DFT results

r2SCAN meta-GGA predicts that ordered Sn₀.₇Ge₀.₃ (P1) has a calculated band gap of 0.0 eV.
r2SCAN+rVV10 gives RhNbF8 (R-3m) a calculated band gap of 1.5 eV.
r2SCAN+U+rVV10 predicts that Cr₃SbO₆ (R3̄) has a calculated band gap of 2.5 eV.
r2SCANh gives NaTlTa₂O₆ (Pnma) a calculated band gap of 2.2 eV.